Computed values

Rh (Fm-3m), free-standing 1.21 nm thick (110) film, 9 atomic layers, with 9.8 H atoms/nm² adsorbed in an ordered layer on the top face
functional: PBEsol on rescaled r2SCAN geometries
remark: not checked against measurements
adsorption energy per H atom (against ½ H2, negative if bound, without zero-point energy): -0.68 eV

CuAl2 (I4/mcm), free-standing 3.11 nm thick (110) film, 29 atomic layers, both faces Al-terminated and cut 1.35 Å above the next Al layer, with 4.9 H atoms/nm² adsorbed in an ordered layer on the top face
functional: RPBE on rescaled r2SCAN geometries
remark: not checked against measurements
adsorption energy per H atom (against ½ H2, negative if bound, without zero-point energy): -0.21 eV